DFT results

Within HSE06 hybrid DFT, MgLaScIn [F-43m, no. 216] is found to have a density of states within about 0.2 eV of the Fermi energy of 0.559 states/eV per atom, a mean Fermi speed of 3.573 10⁵ m/s, a GH of 31.01 GPa, an E_Hill of 77.92 GPa, an elastic stiffness coefficient c11 of 70.04 GPa and an elastic stiffness coefficient c12 of 45.01 GPa. CeTeCl [P4/nmm] was studied in DFT (PBEsol), where its formation energy equals -1.8 eV/atom. Within DFT (PBEsol), VGe2 [I4/mmm, no. 139] is found to have a density of states within about 0.2 eV of the Fermi energy of 0.426 states/eV per atom and a mean Fermi speed of 4.835 10⁵ m/s. HfTiMoNi [P4mm, no. 99] was studied in HSE06 hybrid DFT, where its lowest optical phonon frequency at Γ (imaginary shown as negative) equals 72.09 cm⁻¹. Within r2SCAN meta-GGA, Ti2Ge3C5 [R3m] (remark: doubtful) is found to have a phonon thermal conductivity along the c-axis at 300 K of 42.88 W/(m K). CaIrCoSi2 [I-4m2, no. 119] was studied in r2SCAN meta-GGA, where its volume per atom equals 16 Å^3/atom. Within HSE06 hybrid DFT, InAl4PAs4 [Imm2, no. 44] is found to have a lowest optical phonon frequency at Γ (imaginary shown as negative) of 57.80 cm⁻¹. Within HSE06 hybrid DFT, AgLiMgO2 [C2/m, no. 12] is found to have a calculated bandgap of 1.9 eV. Pd10ZnCd [C2/m, no. 12] was studied in MACE-MPA-0 (machine-learned potential), where its lowest optical phonon frequency at Γ (imaginary shown as negative) equals 79.96 cm⁻¹. LiAgAsCl6 [C2] was studied in r2SCAN+SOC, where its volume per atom equals 26 Å^3/atom. Within SCAN, Ag4Zn2Si2Se3S5 [P1, no. 1] (remark: doubtful: it includes the strain energy of another functional's geometry) is found to have a ΔH_mix relative to Ag2ZnSiS4 (Pmn21) and Ag2ZnSiSe4 (Pmn21) of 0.130 meV atom⁻¹. Within HSE06 hybrid DFT, Mg3Pb2HgS6 [P3m1, no. 156] (on the lattice of Mg3Cd2HgS6) is found to have a calculated bandgap of 1.5 eV.